* CsTiP2O7 (P21/c): r2SCAN+U stiffness matrix element C11 89.4 GPa, stiffness matrix element C12 38.6 GPa, stiffness matrix element C13 35.4 GPa, stiffness matrix element C22 96.9 GPa, stiffness matrix element C23 28.3 GPa, stiffness matrix element C33 144 GPa
* Li3Sm2DyTe6 (C2/m): r2SCAN+rVV10 shifted to the HSE06 gap refractive index in the long-wavelength limit 2.79, high-frequency dielectric constant ε∞ 7.77, real part of the complex refractive index at 589 nm 3.21, Δn (long-wavelength limit) 0.129, double refraction for 589 nm light 0.257, absorption threshold for vertical transitions at α = 1 μm⁻¹ 2.71 eV
* Sc3Pd4Ag (R-3m): r2SCAN (remark: metallic, and in good metals electrons carry most of the heat) K/G 5.00, P-wave velocity VP 4.41 km/s, transverse elastic wave velocity vt 1.75 km/s, average sound velocity 1.99 km/s, Debye temperature (ΘD) 229 K, amorphous limit of the lattice thermal conductivity 0.66 W m-1 K-1
* LiAc2FeO6 (Fm-3m): r2SCAN+U separation of the two highest valence bands in the VBM spin channel 0.00 eV
* VNi3Ir (Cm): r2SCAN stiffness matrix element C46 -2.4 GPa
* omega-Fe (P6/mmm): r2SCAN Fe 3d PDOS at EF (states/eV/Fe atom) 0.55
* Ca2Au3Ga2 (Cmcm): r2SCAN average Bader charge of Ca 1.44 e, average Bader charge of Au -1.15 e, average Bader charge of Ga 0.28 e
* NiZr6Br15 (Im-3m): r2SCAN+rVV10 formation energy per atom -1.5 eV per atom
* strontium molybdate(IV) (P4/mmm): r2SCAN+U plasma frequency ωp 3.03 eV, root mean square (RMS) electron velocity on the Fermi surface 5.86 ×10⁵ m/s, bulk resistivity × electron mean free path 31.8 ×10⁻¹⁶ Ω m², lowest free-carrier plasma energy 0.19 eV, highest plasma frequency ωp in any direction 5.23 eV, product of bulk resistivity and mean free path (ρ0λ) along the optimal axis 10.7 ×10⁻¹⁶ Ω m²
* ScFeIn2 (Cmcm): r2SCAN plasma frequency ωp 3.57 eV, root mean square (RMS) electron velocity on the Fermi surface 4.25 ×10⁵ m/s, bulk resistivity × electron mean free path 18.3 ×10⁻¹⁶ Ω m², lowest free-carrier plasma energy 3.26 eV, highest plasma frequency ωp in any direction 3.79 eV, product of bulk resistivity and mean free path (ρ0λ) along the optimal axis 16.1 ×10⁻¹⁶ Ω m²
* Sr2Ag4In3 (Cmce): r2SCAN average Bader charge of Sr 1.36 e, average Bader charge of Ag -0.61 e, average Bader charge of In -0.09 e
* Pa2I8Cl (C2/m): r2SCAN+rVV10 me* at 21° from c 0.96 mₑ, electron effective mass at 20° from [101] 3.2 mₑ
* CaLaAu2 (P2_1/m): r2SCAN computed bandgap energy 0.0 eV
* Ni(O2)Cl (P-1): r2SCAN+U+rVV10 Js 0.20 T, spin polarisation P(EF) 100 %
* TbRhGe (Pnma): r2SCAN stiffness matrix element C44 76.6 GPa, stiffness matrix element C55 54.3 GPa, stiffness matrix element C66 66.1 GPa
* CaCoIr2Ga4 (R-3m): r2SCAN magnetic moment 0.0 Bohr magnetons per atom
* C16H16CuN4O8 (P-1): HSE06 computed smallest direct gap 2.44 eV
* SrIn2USe4 (P2/m): r2SCAN+rVV10 atomic volume 30 Å³/atom
* KCaP3O9 (Pnma): r2SCAN r²SCAN energy gap without spin-orbit interaction 6.10 eV
* TaPd2Cu (Pmmn): r2SCAN 5d orbital population per Ta atom (occupied states) 3.9, DOS-weighted average of E − EF over occupied Ta 5d states -3.17 eV, 4d orbital population per Pd atom (occupied states) 9.2, DOS-weighted average of E − EF over occupied Pd 4d states -4.02 eV, 3d orbital population per Cu atom (occupied states) 9.7, DOS-weighted average of E − EF over occupied Cu 3d states -3.33 eV
* In3SnSe6 (P2_1/m): r2SCAN+rVV10 tin electric field gradient (Vzz) 1.93 ×10²¹ V/m², asymmetry parameter η of the Sn EFG tensor 0.29
* KMoO2F3 (Imma): r2SCAN potassium electric field gradient (Vzz) 2.02 ×10²¹ V/m², asymmetry parameter η of the K EFG tensor 0.82, magnitude of CQ(K) 2.95 MHz, highest zero-field quadrupole resonance frequency of the K nuclei 1.63 MHz, molybdenum electric field gradient (Vzz) -6.85 ×10²¹ V/m², asymmetry parameter η of the Mo EFG tensor 0.53
* Am2O2(CO3) (Cmcm): r2SCAN electron effective mass mn* (density of states) 3.1 mₑ, effective density of states for electrons at T = 300 K 1.4e+20 cm^-3, energy separation to the next conduction band of the same spin 0.00 eV, spin splitting between the conduction band edges 1.98 eV, hole eff. mass 6.4 mₑ, valence-band density-of-states effective mass 6.9 mₑ
* Ce2NbWN6 (P2_1/c): r2SCAN electronic density of states N(EF) with SO coupling 0.50 per eV per atom
* GaAl3 (Pmmm): r2SCAN stiffness matrix element C11 123 GPa, stiffness matrix element C12 70.2 GPa, stiffness matrix element C13 56.4 GPa, stiffness matrix element C22 106 GPa, stiffness matrix element C23 72.8 GPa, stiffness matrix element C33 121 GPa
* Cs3Cu3Ta2S8 (C2): r2SCAN+rVV10 Ta–S nearest-neighbor distance 2.26 Å, Cu–S nearest-neighbor distance 2.31 Å, Cs–S nearest-neighbor distance 3.42 Å
* Y2ScGe2 (P4/mbm): r2SCAN interband imaginary permittivity ε″ at 0.5 eV 18, interband imaginary permittivity ε″ at 0.75 eV 18, interband imaginary permittivity ε″ at 1 eV 18, interband imaginary permittivity ε″ at 1.25 eV 19, interband imaginary permittivity ε″ at 1.5 eV 18, interband imaginary permittivity ε″ at 2 eV 16
* Sr3Ni2In3 (C2/m): r2SCAN nickel electric field gradient (Vzz) 2.89 ×10²¹ V/m², asymmetry parameter η of the Ni EFG tensor 0.17, magnitude of CQ(Ni) 11.3 MHz, highest zero-field quadrupole resonance frequency of the Ni nuclei 5.69 MHz
* TlMnAlF6 (Imma): r2SCAN+U effective mass of electrons along the crystallographic a axis 0.81 mₑ, electron effective mass along the b axis 2.4 mₑ, electron effective mass me* along the c direction 3.0 mₑ
* Na2MnSn2S6 (C2/m): HSE06 computed bandgap energy 1.8 eV
* C8H5LiO4 (P2_1/c): r2SCAN+rVV10 conduction-band effective mass 4.70 mₑ
* ordered ZrAs0.75P0.25 (P-3m1): r2SCAN plasma frequency ωp 2.87 eV, root mean square (RMS) electron velocity on the Fermi surface 4.55 ×10⁵ m/s, bulk resistivity × electron mean free path 30.1 ×10⁻¹⁶ Ω m², lowest free-carrier plasma energy 2.17 eV, highest plasma frequency ωp in any direction 3.16 eV, product of bulk resistivity and mean free path (ρ0λ) along the optimal axis 25.4 ×10⁻¹⁶ Ω m²